Calculated properties

Within LDA, an In-for-Ga substitution (In$_\text{Ga}$) in GaRu [P4/mmm, tetragonal] (12.5% In-doped, under -1.5% (001) epitaxial strain) is found to have a density of states within about 0.4 eV of the Fermi level of 0.829 states/eV per atom. Within LDA, an Ag-for-Tl substitution (Ag$_\text{Tl}$) in TlLi$_{2}$ [Cmcm, orthorhombic] (substitution level 1/12) is found to have a density of states within about 0.4 eV of the Fermi level of 0.302 states/eV per atom. Neutral Al on the Sc site (Al$_\text{Sc}$) in Al$_{2}$ScP$_{3}$ [P$\bar{6}$m2, hexagonal] (calculated in a cell of 24 atoms) was studied in LAK, where its density of states within about 0.4 eV of the Fermi level equals 0.160 states/eV per atom. A Pt-for-Hf substitution (Pt$_\text{Hf}$) (12-fold site) in Hf$_{5}$Te$_{4}$ [I4/m, tetragonal] (x_Pt = 10%) was studied in HSEsol, where its density of states within about 0.4 eV of the Fermi level equals 0.430 states/eV per atom. La$_{3}$Mg$_{2}$B [P2/m, monoclinic] was studied in r²SCAN (remark: doubtful: the average over energy may be far from the value at the Fermi level itself, and can even change the other way), where its density of states within about 0.4 eV of the Fermi level equals 0.941 states/eV per atom. Within TM, InAg$_{8}$Au$_{2}$ [C2/m, monoclinic] is found to have a density of states within about 0.4 eV of the Fermi level of 0.274 states/eV per atom. Pb$_{3}$ZnLa$_{5}$ [P6$_{3}$/mcm, hexagonal] was studied in vdW-DF3-opt1, where its density of states within about 0.4 eV of the Fermi level equals 1.115 states/eV per atom. Within v2-sregTM, MoNi2 [P6/mmm] is found to have a density of states within about 0.4 eV of the Fermi level of 1.090 states/eV per atom. Within PBEsol, a neutral H interstitial in Co3PdN [Pm-3m] (35-atom cell) is found to have a density of states within about 0.4 eV of the Fermi level of 1.052 states/eV per atom, a spin polarisation near the Fermi level of -58.32 %, a net spin moment of the cell of 33.83 μB and a largest spin moment on one atom of 1.497 μB. Al$_{2}$CoFe$_{4}$ [R$\bar{3}$m, rhombohedral] was studied in SOGGA, where its density of states within about 0.4 eV of the Fermi level equals 0.963 states/eV per atom, its spin polarisation near the Fermi level equals 13.60 % and its largest spin moment on one atom equals 2.052 μB. Within PBEsol, In$_{8}$Ir$_{3}$Cu [Pm$\bar{3}$m, cubic] is found to have a density of states within about 0.4 eV of the Fermi level of 0.460 states/eV per atom, a highest zone-centre vibration of the computed cell of 175.3 cm⁻¹ and an energy of mixing from IrIn2 and CuIn2 in the Fm-3m structure of -2.026 meV/atom. Within WC, a P-for-Se substitution (P$_\text{Se}$) in La$_{3}$Se$_{4}$ [I$\bar{4}$3d, cubic] (x_P = 12.5%) is found to have a density of states within about 0.4 eV of the Fermi level of 0.600 states/eV per atom. Within vdW-DF, V$_{3}$Sc$_{2}$O$_{8}$ [C2/m, monoclinic] is found to have a density of states within about 0.4 eV of the Fermi level of 0.446 states/eV per atom, a spin polarisation near the Fermi level of 91.36 % and a largest spin moment on one atom of 1.607 μB. Within LDA, Cu2Ni4Pd [Cm] is found to have a density of states within about 0.4 eV of the Fermi level of 1.466 states/eV per atom, a spin polarisation near the Fermi level of -40.73 % and a largest spin moment on one atom of 0.499 μB. Within r²SCAN, a Mn-for-Mo substitution (Mn$_\text{Mo}$) in beta-Mn-type Al$_{2}$Mo$_{3}$C (substitution level 1/12) is found to have a density of states within about 0.4 eV of the Fermi level of 0.553 states/eV per atom, a spin polarisation near the Fermi level of 4.15 %, a net spin moment of the cell of 3.515 μB and a largest spin moment on one atom of 3.044 μB. Within PBEsol, a Sn-for-Al substitution (Sn$_\text{Al}$) (next to 6 Al, 4 Co and 4 Cu) in Al$_{4}$Cu$_{2}$CoRu [P4mm, tetragonal] (substitution level 1/16) is found to have a density of states within about 0.4 eV of the Fermi level of 0.331 states/eV per atom, a spin polarisation near the Fermi level of -0.90 %, a net spin moment of the cell of 1.284 μB and a largest spin moment on one atom of 0.392 μB. The neutral Ba self-interstitial (Ba$_\text{i}$) in Sn$_{3}$SrBa$_{4}$O$_{12}$ [Im$\bar{3}$m, cubic] (calculated in a cell of 40 atoms) was studied in r²SCAN, where its density of states within about 0.4 eV of the Fermi level equals 0.573 states/eV per atom. Within HSE12s, ordered Ag$_{2}$Al$_{0.5}$Ga$_{0.5}$ [P321, trigonal] is found to have a density of states within about 0.4 eV of the Fermi level of 0.259 states/eV per atom. Ni substituting for Ru in RuPd7 [Fm-3m] (1 in 4) was studied in HSE06, where its density of states within about 0.4 eV of the Fermi level equals 1.100 states/eV per atom. Within AM05, neutral La on the In site (La$_\text{In}$) (12-fold site) in In$_{5}$CoLa [P4/mmm, tetragonal] (calculated in a cell of 28 atoms) is found to have a density of states within about 0.4 eV of the Fermi level of 0.621 states/eV per atom. Within PBEsol, a Se-for-S substitution (Se$_\text{S}$) (site 2 of 3) in Y$_{6}$SiS$_{5}$ [C2/m, monoclinic] (x_Se = 20%) is found to have a density of states within about 0.4 eV of the Fermi level of 0.368 states/eV per atom. A Si-for-Ge substitution (Si$_\text{Ge}$) (site 2 of 3) in ordered Sn$_{0.375}$Ge$_{0.625}$ [Fmm2, orthorhombic] (substitution level 1/20) was studied in r²SCAN, where its density of states within about 0.4 eV of the Fermi level equals 0.060 states/eV per atom. A Cd-for-Ga substitution (Cd$_\text{Ga}$) (site 2 of 3) in Ga$_{4}$Au$_{3}$Ba$_{2}$Ge [C222, orthorhombic] (substitution level 1/12) was studied in rev-vdW-DF2, where its density of states within about 0.4 eV of the Fermi level equals 0.490 states/eV per atom. Within LDA, a Ge-for-Si substitution (Ge$_\text{Si}$) in V$_{2}$LaSi$_{2}$C [P4/mmm, tetragonal] (substitution level 1/8) is found to have a density of states within about 0.4 eV of the Fermi level of 0.657 states/eV per atom. A neutral W vacancy (site 1 of 2) in NbW2MoSe8 [Cm] (24-atom cell) was studied in GFN1-xTB (tight binding), where its density of states within about 0.4 eV of the Fermi level equals 0.359 states/eV per atom. Within r²SCAN, a Mn-for-Ta substitution (Mn$_\text{Ta}$) in IrTaSi [Pnma, orthorhombic] (substitution level 1/8) is found to have a density of states within about 0.4 eV of the Fermi level of 0.361 states/eV per atom, a spin polarisation near the Fermi level of 8.02 %, a net spin moment of the cell of 3.284 μB and a largest spin moment on one atom of 3.828 μB. PbSnZn$_{4}$Te$_{8}$ [Amm2, orthorhombic] was studied in LDA, where its density of states within about 0.4 eV of the Fermi level equals 0.240 states/eV per atom. Within PBEsol, a neutral N-on-As antisite in B3NPAs [Cm] (24-atom cell) (remark: doubtful: this method may have relaxed the cell to another structure than the given one) is found to have a density of states within about 0.4 eV of the Fermi level of 0.078 states/eV per atom. A Br-for-S substitution (Br$_\text{S}$) (4-fold site) in V$_{3}$S$_{4}$ [P6$_{3}$/m, hexagonal] (x_Br = 6.25%) was studied in PBEsol, where its density of states within about 0.4 eV of the Fermi level equals 0.549 states/eV per atom. A C-for-B substitution (C$_\text{B}$) in Pt$_{3}$B [P6$_{3}$22, hexagonal] (substitution level 1/6) was studied in optPBE-vdW, where its density of states within about 0.4 eV of the Fermi level equals 0.454 states/eV per atom. Within HLE17, neutral Ti on the Ni site (Ti$_\text{Ni}$) in NiTiC [P$\bar{6}$2m, hexagonal] (calculated in a cell of 27 atoms) (remark: doubtful: the average over energy may be far from the value at the Fermi level itself, and can even change the other way) is found to have a density of states within about 0.4 eV of the Fermi level of 0.521 states/eV per atom. Within PBEsol, Ba2Rh3IrSn4 [P-4m2] is found to have a density of states within about 0.4 eV of the Fermi level of 0.626 states/eV per atom.